Computed values

Crystal, Space group, System, Theory, Remark, Result
MoGaO3, C2/c, -, HISS, not the ground state, maximum atom-resolved spin moment 2.046 μB
CsCaMnCl6, C2, "(100) surface, 13.8 Å film", DFT-r2SCAN, -, maximum atom-resolved spin moment 3.761 μB
KMnSbCl6, P312, -, DFT-PBEsol, -, maximum atom-resolved spin moment 4.400 μB
orthorhombic KH2NiPO5, Pmn2_1, -, HISS, -, maximum atom-resolved spin moment 1.787 μB
Ba5Sb4, P21/c, "Pb substituting for Sb (7-fold site), 1 in 16", DFT-HSE06, "doubtful: differences from other cells or methods may come from unequal k-meshes, smearings or other settings", maximum atom-resolved spin moment 0.409 μB
(100) orthorhombic Mg2MnSe3 surface, Imm2, 4.2 Å thick layer, DFT-PBEsol, not the ground state, maximum atom-resolved spin moment 4.222 μB
trigonal UV2O6, P-31m, -, DFT-PBEsol, -, maximum atom-resolved spin moment 1.059 μB
monoclinic BaV3O8, P2_1/m, -, DFT-r2SCAN, -, maximum atom-resolved spin moment 0.703 μB
rhombohedral KTmS2, R-3m, -, HSE12, -, maximum atom-resolved spin moment 1.998 μB
tetragonal SrMg2H6, P4/mmm, "Sb substitutional on Mg (SbMg), 1 of 8 replaced", DFT-r2SCAN, doubtful, maximum atom-resolved spin moment 0.070 μB
monoclinic Y2VO5, C2/c, -, DFT-PBEsol, -, maximum atom-resolved spin moment 0.695 μB
Ba6S5Te, C2/m, "P substituting for Te, 1 in 4", SOGGA11-X, "doubtful: differences from other cells or methods may come from unequal k-meshes, smearings or other settings", maximum atom-resolved spin moment 0.330 μB
(001) orthorhombic CoNi surface, Pnma, 9.9 Å thick layer, HSE03, -, maximum atom-resolved spin moment 2.295 μB
(101) tetragonal U2N2Te surface, I4/mmm, 7.3 Å thick layer, HISS, -, maximum atom-resolved spin moment 1.628 μB
rhombohedral MnIn2GeO6, R3, -, r²SCAN+rVV10, -, maximum atom-resolved spin moment 4.280 μB
monoclinic potassium hexabromoosmate, C2/m, -, PBEsol+SOC, -, maximum atom-resolved spin moment 1.001 μB; highest atom-resolved orbital moment m_L in absolute value 0.357 μB
cubic WMo2Cr, F-43m, -, mBJ, doubtful, maximum atom-resolved spin moment 0.028 μB
(100) tetragonal ReCr2O6 surface, P4_2/mnm, 9.0 Å thick layer, DFT-HSE06, -, maximum atom-resolved spin moment 2.565 μB
TbAgTe2, P-421m, -, HSEsol, not the ground state, maximum atom-resolved spin moment 6.023 μB
tetragonal Rb2KVOF5, I4mm, -, WC, -, maximum atom-resolved spin moment 0.700 μB
trigonal Mg3Nb6O11, P-3m1, "Cr substitutional on Mg (CrMg) (6-fold site), 1 of 6 replaced", vdW-DF2, -, maximum atom-resolved spin moment 2.434 μB
LiSrCrF6, P312, -, SCAN+rVV10, -, maximum atom-resolved spin moment 2.829 μB
(110) cubic Cs2KNiF6 surface, Fm-3m, 6.3 Å thick layer, DFT-PBEsol, -, maximum atom-resolved spin moment 0.768 μB
(11-20) beta-uranium disilicide surface, P6/mmm, 6.0 Å thick layer, PBEsol+SOC, "doubtful: differences from other cells or methods may come from unequal k-meshes, smearings or other settings", maximum atom-resolved spin moment 1.510 μB; highest atom-resolved orbital moment m_L in absolute value 2.169 μB